Task: estimate the r2SCAN meta-GGA result for orthorhombic YNiGaAl3 (Cmcm, No. 63).
Answer: ρλ along the worst axis 34.1 ×10⁻¹⁶ Ω m²